Calculated properties

According to PBEsol on r2SCAN geometries, vacancy-assisted Bi migration in W (tungsten) (No. 229) (on W's site, paired with a vacancy of W) (remark: not checked against measurements) has a barrier to long-range 3D migration of 2.47 eV, an E_saddle,max (solute hops) − E_min (solute–vacancy pair) of 0.23 eV and a solute–vacancy binding energy (positive = attractive) of 1.29 eV.
At the G0W0@ωB97X-D3(BJ)//ωB97X-D3(BJ) level, gaseous Nb(SH)5 (name: pentakis(sulfanyl)niobium) (remark: not checked against measurements) shows an electron binding energy of occupied level 13, numbered downward from the highest with degenerate levels taken together of 22.9 eV.